Computed values

Formula & Symmetry & Case & Functional & Surface energy per unit area [J m⁻²] \\
\hline
cubic Ti4Zn2O & Fd-3m & (111)-oriented surface & r2SCAN meta-GGA & 1.90 \\
monoclinic Hf2NiAs & P2_1/m & (012)-oriented surface, spin polarization neglected & r2SCAN meta-GGA & 1.58 \\
Cu3Ti3S8 & R-3m & (01-18) surface & r2SCAN meta-GGA & 0.46 \\
triclinic GaSe2 & P-1 & (010)-oriented surface & r2SCAN+rVV10 & 0.15 \\